monoclinic zirconium(IV) oxide, substitutional Ge impurity at the Zr site complexed with an O self-interstitial, charge -2, on the O site with 3 Zr at 2.05 to 2.16 Å, atom: Zr with 8 O at 2.06 to 2.48 Å, 1.9 Å from the defect
functional: HSE06 ΔSCF on r2SCAN geometries
remark: such values missed their lab check, which had only other elements
change in zirconium 3d binding energy from its perfect-crystal value: -0.69 eV

HfZrO4 (hafnium zirconate) in Pc, Zr vacancy, polar orthorhombic phase, Hf and Zr in alternate (001) planes, charge -4, atom: Zr with 7 O at 1.92 to 2.31 Å, 3.7 Å from the defect
functional: PBEsol ΔSCF on r2SCAN geometries
remark: such values missed their lab check, which had only other elements
change in zirconium 3d binding energy from its perfect-crystal value: -0.82 eV

layer of (100)-oriented o-Hf0.5Zr0.5O2 with an amorphous SiO2 underlayer, Zr atom (bonded to 6 O at 2.01 to 2.29 Å; 2.2 Å from the defect's centre; 3.7 Å into the orthorhombic Hf0.5Zr0.5O2 from the interface) at an O vacancy (charge +1; spin moment 1 μB; 3.0 Å into the orthorhombic Hf0.5Zr0.5O2 from the interface) in a stack
functional: PBEsol ΔSCF on HSE06 geometries
remark: atoms' shifts narrowly missed their lab check; one small model of the interface; the alloy is an ordered stand-in; the mean of any spin-split line; includes a move of the unpaired electrons, which photoemission may not show
Zr 3d binding energy shift with respect to the same atom without the defect: -0.54 eV

ZrO2 (monoclinic, (001) orientation) on SiO2 (amorphous), Zr atom (bonded to 7 O at 2.06 to 2.25 Å; 6.3 Å into the monoclinic ZrO2 from the interface) in a stack
functional: PBEsol ΔSCF on HSE06 geometries
remark: atoms' shifts narrowly missed their lab check; one small model of the interface
Zr 3d XPS chemical shift from the mean line in the interior of the monoclinic ZrO2 layer: -0.06 eV
initial-state part of the Zr 3d shift (relative to the mean line inside the monoclinic ZrO2): -0.07 eV
final-state (screening) part of the Zr 3d shift (relative to the mean line inside the monoclinic ZrO2): 0.01 eV